DFT results

Formula & Space group & Case & Theory & Remark & Result \\
\hline
monoclinic TiO & - & - & r²SCAN & the magnetic order is undecided & largest atomic magnetic moment 0.23 μB; magnetization 0.00 T; magnitude of the spin polarisation of the Fermi-level density of states 0.00 %; energetic preference for ferromagnetism over the lowest-lying alternative ordering -3 meV per magnetic atom \\
hexagonal SnSi & P6$_3$mc, #186 & - & HSE06 & - & calculated E$_g$^dir 0.71 eV; volumetric mass density 4.50 g cm⁻³; signed distance to the hull of all other phases (positive above) 159 meV per atom \\
Ca4Sc2O5 & P-3m1 & - & r²SCAN & - & elastic shear modulus 36 GPa; E 96 GPa \\
B6P & R-3m & temperature: 300, grain: 2, mass of: P, mass: 10.8 & Boltzmann equation in the hybrid HSE06, with P's mass set to 10.8 & - & κ$_C$/(κ$_P$ + κ$_C$) at T = 300 K (phonon BTE, HSE06, mass substitution on one element) 0.16 %; 4ph share of the total scattering rate of heat-carrying phonons at 300 K (HSE06 phonon BTE, mass substitution on one element) 0.70 %; median mean free path for heat conduction at 300 K from the phonon Boltzmann equation with HSE06 and a modified mass for one element 651.4 nm; κ$_L$ along a at 300 K (HSE06 BTE, one element's mass changed) 222.83 W/(m·K); κ$_L$ along b at 300 K (BTE, HSE06, one element's mass modified) 222.83 W/(m·K); c-axis κ$_L$ at 300 K (HSE06, phonon BTE, one element's mass modified) 219.49 W/(m·K) \\
hexagonal Ru$_2$TiSn & P6$_3$/mmc, #194 & - & r2SCAN+rVV10 & - & elastic shear modulus 47 GPa; E 130 GPa \\
tetragonal NaLuF$_4$ & P4/nbm, #125 & - & r²SCAN & - & volumetric mass density 5.97 g cm⁻³; signed distance to the hull of all other phases (positive above) 17 meV per atom; crystal binding energy relative to isolated atoms 5.42 eV atom⁻¹ \\
rhombohedral RhBO$_3$ & R$\bar{3}$c, #167 & - & HSE06 & - & V/N 8.9 A^3/atom \\
orthorhombic FeSeS & Pmn2$_1$, #31 & - & r2SCAN+rVV10 & - & E$_{form}$ -0.43 eV atom⁻¹ \\
monoclinic SrCa(O$_2$)$_2$(100) surface & C2/m, #12 & - & r²SCAN & - & E$_{surf}$ 0.27 J m⁻² \\
triclinic Ba$_7$SrCaSi$_{12}$O$_{15}$(CN$_2$)$_6$N$_8$ & P1, #1 & - & PBE0 & - & static ε$_r$ 8.4 \\
FeMoO4 & P-1 & - & r2SCAN+U & - & incompressibility 133 GPa \\
tetragonal ZnBeS$_2$ & I$\bar{4}$2d, #122 & - & r2SCAN+rVV10 & - & incompressibility 90 GPa \\
cubic Li$_8$Ni$_4$GeSi$_3$ & P$\bar{4}$3m, #215 & - & a learned potential, on a structure that the potential relaxed and DFT didn't & - & MLIP-relaxed volume (no DFT relaxation) 11.62 A^3/atom; ΔE$_f$ with both energy and relaxation from an ML potential instead of DFT -0.344 eV atom⁻¹; MLIP energy above competing phases (MLIP-relaxed structure, no DFT relaxation) 65 meV per atom \\
tetragonal ZnBeTe$_2$ & I$\bar{4}$2d, #122 & - & HSEsol & - & calculated E$_{gap}$ 2.67 eV \\
cubic Mg$_3$ScO$_4$ & Pm$\bar{3}$m, #221 & - & r²SCAN & - & E$_{form}$ -2.83 eV atom⁻¹ \\
trigonal TlBaPbBiAsF$_5$ & P3m1, #156 & - & HSE06 with spin-orbit coupling & - & linear-in-k spin-splitting parameter of the conduction band edge from HSE06 2.51 eV Å; overall single-axis fraction of the CBM spin texture (HSE06) 50 %; direct–fundamental bandgap difference ΔE$_g$ in HSE06 with SOC 0.00 eV; overall proportion of VBM spin polarization along one axis from HSE06 50 %; valence-band-edge valley splitting calculated with HSE06 0.000 meV; HSE06 Rashba fraction of the CBM spin texture 100 % \\